Calculated properties

When LuCuO2 (R-3m) (-1% biaxial strain in the (10-10) plane) is calculated with BLYP, the calculated band gap is 2.4 eV.
When tetragonal YScIn2N4 (P4mm, no. 99) (+1% biaxial strain in the (001) plane) is calculated with HISS, the calculated band gap is 2.1 eV.